First-principles data

* amorphous In-Ga-Zn oxide (In:Ga:Zn = 1:3:2), H atom (of a hydroxyl; nearest O at 0.969 and 2.81 Å; its O has Ga at 1.94 Å (which has 5 O), Zn at 2.00 Å (4 O)) at interstitial H (charge -1; as a hydroxyl; nearest metals Ga at 2.4 Å, Zn at 2.5 Å, In at 3.1 Å, Ga at 3.4 Å and Zn at 3.7 Å): LAK on r²SCAN geometries (remark: such values missed their lab check, which had only other elements; a learned potential made the glass; it may ionize in a larger cell; metals trap two of the electrons, and in HSE06 such forms are almost never as stable as charge +1) NQCC C_Q for ²H 0.295 MHz, quadrupolar asymmetry parameter ηQ 0.09
* amorphous InGaZnO4, H atom (neighbours Ga at 1.60 Å (which has 3 O), Zn at 2.01 Å (4 O); nearest O at 2.53 and 2.63 Å) at interstitial H (charge -1; as H on metal; nearest metals Ga at 1.6 Å, Zn at 2.0 Å, Ga at 2.8 Å, In at 3.0 Å and Ga at 3.3 Å): HSE06 on r²SCAN geometries (remark: such values missed their lab check, which had only other elements; a learned potential made the glass; usually not the lowest form at this charge; includes a lasting rearrangement of the glass) NQCC C_Q for ²H 0.071 MHz, quadrupolar asymmetry parameter ηQ 0.15
* amorphous 3:1:1 indium-gallium-zinc oxide, H atom (of a hydroxyl; nearest O at 0.978 and 2.06 Å; its O has Zn at 1.97 Å (which has 4 O), Ga at 2.07 Å (5 O), Ga at 2.11 Å (5 O)) at an O vacancy holding two H (charge +2; as one H on metal and a hydroxyl; the missing O was bonded to 1 In and 3 Zn; nearest metals In at 2.0 Å, Zn at 2.1 Å, Zn at 2.3 Å, Zn at 2.8 Å and Zn at 3.1 Å): HSE06 on r²SCAN geometries (remark: such values missed their lab check, which had only other elements; a learned potential made the glass) NQCC C_Q for ²H 0.262 MHz, quadrupolar asymmetry parameter ηQ 0.02
* amorphous Ga-Zn-O with Ga:Zn = 1:2, H atom (of a hydroxyl; nearest O at 0.980 and 1.97 Å; its O has Zn at 1.97 Å (which has 4 O), Zn at 2.01 Å (5 O), Zn at 2.05 Å (4 O)) at interstitial H (charge +1; as a hydroxyl; nearest metals Zn at 2.3 Å, Zn at 2.4 Å, Ga at 2.5 Å, Zn at 2.5 Å and Zn at 2.6 Å): HSE06 on r²SCAN geometries (remark: such values missed their lab check, which had only other elements; a learned potential made the glass) NQCC C_Q for ²H 0.249 MHz, quadrupolar asymmetry parameter ηQ 0.05
* amorphous 1:1:2 indium-gallium-zinc oxide, H atom (of a hydroxyl; nearest O at 1.033 and 1.51 Å; its O has Ga at 1.88 Å (which has 4 O), Zn at 2.03 Å (3 O), In at 2.30 Å (6 O)) at interstitial H (charge -1; as a hydroxyl; nearest metals Ga at 2.3 Å, Zn at 2.4 Å, Zn at 2.5 Å, Ga at 2.6 Å and In at 2.8 Å): HSE06 on r²SCAN geometries (remark: such values missed their lab check, which had only other elements; a learned potential made the glass; metals trap two of the electrons, and in HSE06 such forms are almost never as stable as charge +1; includes a lasting rearrangement of the glass) NQCC C_Q for ²H 0.128 MHz, quadrupolar asymmetry parameter ηQ 0.04
* amorphous 2:1:2 indium-gallium-zinc oxide, H atom (neighbours Ga at 1.71 Å (which has 4 O), In at 2.12 Å (5 O); nearest O at 2.56 and 2.61 Å) at an O vacancy holding one H (charge +1; as H on metal; the missing O was bonded to 3 In and 1 Ga; nearest metals Ga at 1.9 Å, In at 2.2 Å, In at 2.4 Å, In at 2.5 Å and Ga at 3.4 Å): r²SCAN (remark: such values missed their lab check, which had only other elements; a learned potential made the glass) NQCC C_Q for ²H 0.042 MHz, quadrupolar asymmetry parameter ηQ 0.56
* amorphous In-Ga-O with In:Ga = 3:1, H atom (neighbours In at 1.83 Å (which has 5 O), In at 1.98 Å (4 O); nearest O at 2.32 and 2.54 Å) at an O vacancy holding two H (charge 0; as two H on metals; the missing O was bonded to 3 In; nearest metals In at 1.9 Å, In at 2.1 Å, In at 2.1 Å, In at 3.7 Å and In at 3.7 Å): r²SCAN (remark: such values missed their lab check, which had only other elements; a learned potential made the glass) NQCC C_Q for ²H 0.042 MHz, quadrupolar asymmetry parameter ηQ 0.51
* amorphous 2:1:1 indium-gallium-zinc oxide, H atom (of a hydroxyl; nearest O at 1.005 and 1.66 Å; its O has Ga at 1.89 Å (which has 4 O), Zn at 2.04 Å (5 O)) at interstitial H (charge +1; as a hydroxyl; nearest metals Zn at 2.3 Å, Ga at 2.4 Å, Zn at 2.9 Å, Zn at 3.0 Å and In at 3.0 Å): HSE06 on r²SCAN geometries (remark: such values missed their lab check, which had only other elements; a learned potential made the glass; the structure isn't a minimum in HSE06) NQCC C_Q for ²H 0.185 MHz, quadrupolar asymmetry parameter ηQ 0.06
* amorphous In-Ga-Zn oxide (In:Ga:Zn = 1:3:6), H atom (neighbours Ga at 1.59 Å (which has 3 O); nearest O at 2.70 and 2.84 Å) at an O vacancy holding two H (charge +2; as one H on metal and a hydroxyl; the missing O was bonded to 1 Ga and 3 Zn; nearest metals Ga at 1.8 Å, Zn at 2.1 Å, Zn at 2.3 Å, Zn at 2.8 Å and Zn at 3.3 Å): r²SCAN (remark: such values missed their lab check, which had only other elements; a learned potential made the glass; the structure isn't a minimum in HSE06) NQCC C_Q for ²H 0.067 MHz, quadrupolar asymmetry parameter ηQ 0.03
* amorphous In-Ga-Zn oxide (In:Ga:Zn = 3:1:2), H atom (of a hydroxyl; nearest O at 0.974 and 2.76 Å; its O has Ga at 1.94 Å (which has 4 O), Zn at 2.25 Å (4 O), In at 2.27 Å (5 O)) at interstitial H (charge -1; as a hydroxyl; nearest metals Ga at 2.5 Å, In at 2.8 Å, Zn at 2.8 Å, Zn at 3.2 Å and Ga at 3.3 Å): LAK on r²SCAN geometries (remark: such values missed their lab check, which had only other elements; a learned potential made the glass; it may ionize in a larger cell; metals trap two of the electrons, and in HSE06 such forms are almost never as stable as charge +1) NQCC C_Q for ²H 0.279 MHz, quadrupolar asymmetry parameter ηQ 0.04
* amorphous In-Zn-O with In:Zn = 1:3, H atom (neighbours Zn at 1.71 Å (which has 4 O), Zn at 1.76 Å (3 O); nearest O at 2.65 and 2.70 Å) at interstitial H (charge -1; as H on metal; nearest metals Zn at 1.7 Å, Zn at 1.8 Å, In at 2.7 Å, Zn at 2.7 Å and Zn at 2.9 Å): r²SCAN (remark: such values missed their lab check, which had only other elements; a learned potential made the glass; usually not the lowest form at this charge) NQCC C_Q for ²H 0.040 MHz, quadrupolar asymmetry parameter ηQ 0.68
* amorphous 5:1:6 indium-gallium-zinc oxide, H atom (neighbours Zn at 1.69 Å (which has 3 O), In at 2.08 Å (4 O), In at 2.15 Å (4 O); nearest O at 2.64 and 2.70 Å) at an O vacancy holding one H (charge +1; as H on metal; the missing O was bonded to 2 In and 2 Zn; nearest metals Zn at 1.9 Å, In at 2.0 Å, In at 2.2 Å, Zn at 2.4 Å and Zn at 3.0 Å): HSE06 on r²SCAN geometries (remark: such values missed their lab check, which had only other elements; a learned potential made the glass) NQCC C_Q for ²H 0.044 MHz, quadrupolar asymmetry parameter ηQ 0.41
* amorphous In-Ga-Zn oxide (In:Ga:Zn = 5:1:3), H atom (neighbours Ga at 1.72 Å (which has 3 O), Zn at 1.77 Å (3 O); nearest O at 2.77 and 2.86 Å) at an O vacancy holding one H (charge +1; as H on metal; the missing O was bonded to 1 Ga and 2 Zn; nearest metals Ga at 1.9 Å, Zn at 2.0 Å, Zn at 2.3 Å, In at 3.0 Å and Ga at 3.4 Å): HSE06 on r²SCAN geometries (remark: such values missed their lab check, which had only other elements; a learned potential made the glass) NQCC C_Q for ²H 0.062 MHz, quadrupolar asymmetry parameter ηQ 0.35
* amorphous 4:1:1 indium-gallium-zinc oxide, H atom (neighbours Zn at 1.66 Å (which has 3 O), In at 2.07 Å (5 O); nearest O at 2.55 and 2.58 Å) at interstitial H (charge -1; as H on metal; nearest metals Zn at 1.7 Å, In at 2.1 Å, Ga at 2.2 Å, In at 3.2 Å and In at 3.7 Å): HSE06 on r²SCAN geometries (remark: such values missed their lab check, which had only other elements; a learned potential made the glass; usually not the lowest form at this charge; includes a lasting rearrangement of the glass) NQCC C_Q for ²H 0.054 MHz, quadrupolar asymmetry parameter ηQ 0.50
* amorphous In-Ga-O with In:Ga = 1:2, H atom (of a hydroxyl; nearest O at 0.979 and 1.76 Å; its O has In at 2.10 Å (which has 5 O), In at 2.15 Å (6 O)) at interstitial H (charge -1; as a hydroxyl; nearest metals Ga at 2.5 Å, In at 2.6 Å, Ga at 2.7 Å, In at 2.7 Å and In at 3.5 Å): LAK on r²SCAN geometries (remark: such values missed their lab check, which had only other elements; a learned potential made the glass; metals trap two of the electrons, and in HSE06 such forms are almost never as stable as charge +1; includes a lasting rearrangement of the glass) NQCC C_Q for ²H 0.241 MHz, quadrupolar asymmetry parameter ηQ 0.11
* amorphous 1:2:1 indium-gallium-zinc oxide, H atom (neighbours Zn at 1.61 Å (which has 2 O), Ga at 1.96 Å (5 O); nearest O at 2.52 and 2.57 Å) at an O vacancy holding two H (charge 0; as two H on metals; the missing O was bonded to 1 Ga and 3 Zn; nearest metals Zn at 1.7 Å, Zn at 1.9 Å, Zn at 1.9 Å, Ga at 2.4 Å and In at 3.5 Å): LAK on r²SCAN geometries (remark: such values missed their lab check, which had only other elements; a learned potential made the glass; includes a lasting rearrangement of the glass) NQCC C_Q for ²H 0.061 MHz, quadrupolar asymmetry parameter ηQ 0.18
* amorphous In-Zn-O with In:Zn = 1:2, H atom (neighbours Zn at 1.60 Å (which has 3 O), In at 2.25 Å (4 O); nearest O at 2.44 and 2.56 Å) at interstitial H (charge -1; as H on metal; nearest metals Zn at 1.6 Å, In at 2.3 Å, In at 2.5 Å, Zn at 2.8 Å and In at 3.1 Å): LAK on r²SCAN geometries (remark: such values missed their lab check, which had only other elements; a learned potential made the glass; the structure isn't a minimum in HSE06; usually not the lowest form at this charge; includes a lasting rearrangement of the glass) NQCC C_Q for ²H 0.049 MHz, quadrupolar asymmetry parameter ηQ 0.39
* amorphous In-Ga-O with In:Ga = 2:1, H atom (of a hydroxyl; nearest O at 0.980 and 2.24 Å; its O has In at 2.19 Å (which has 6 O), In at 2.23 Å (6 O), In at 2.40 Å (5 O)) at interstitial H (charge +1; as a hydroxyl; nearest metals In at 2.6 Å, In at 2.6 Å, In at 2.9 Å, In at 3.2 Å and Ga at 3.4 Å): r²SCAN (remark: such values missed their lab check, which had only other elements; a learned potential made the glass) NQCC C_Q for ²H 0.259 MHz, quadrupolar asymmetry parameter ηQ 0.04
* amorphous 1:4:1 indium-gallium-zinc oxide, H atom (of a hydroxyl; nearest O at 0.991 and 1.71 Å; its O has Ga at 2.01 Å (which has 5 O), Ga at 2.11 Å (6 O), In at 2.25 Å (5 O)) at an O vacancy holding two H (charge +2; as one H on metal and a hydroxyl; the missing O was bonded to 3 Ga; nearest metals Ga at 1.8 Å, Ga at 2.4 Å, Ga at 2.8 Å, Ga at 2.9 Å and Ga at 3.1 Å): HSE06 on r²SCAN geometries (remark: such values missed their lab check, which had only other elements; a learned potential made the glass) NQCC C_Q for ²H 0.215 MHz, quadrupolar asymmetry parameter ηQ 0.05
* amorphous In-Ga-Zn oxide (In:Ga:Zn = 4:2:3), H atom (neighbours Zn at 1.70 Å (which has 3 O), Zn at 1.75 Å (3 O), In at 2.39 Å (5 O); nearest O at 2.67 and 2.76 Å) at interstitial H (charge -1; as H on metal; nearest metals Zn at 1.7 Å, Zn at 1.8 Å, In at 2.4 Å, In at 3.2 Å and Ga at 3.2 Å): LAK on r²SCAN geometries (remark: such values missed their lab check, which had only other elements; a learned potential made the glass; usually not the lowest form at this charge; includes a lasting rearrangement of the glass) NQCC C_Q for ²H 0.050 MHz, quadrupolar asymmetry parameter ηQ 0.67